Simulation summary

At the PBEsol+D3 level, SrCaF₄ (space group R3̄m, No. 166) shows a volume of 15 Å³ per atom.

According to HSE06 hybrid DFT, Zn₃TeS₂ (space group I2₁2₁2₁, No. 24) (+1% isotropic strain within the (001) plane) has a theoretical band gap of 2.0 eV.

According to r2SCAN meta-GGA, WReSSe₃ (space group Pmn2₁, No. 31) has a density of states within about 0.4 eV of the Fermi level of 0.361 states/eV per atom.

According to r2SCAN+D3(BJ), Ga₂AlTe₃ (space group C2/m, No. 12) (-1.2% axial strain in the [010] direction) (remark: without LO-TO splitting) has a top optical phonon of 383 cm⁻¹.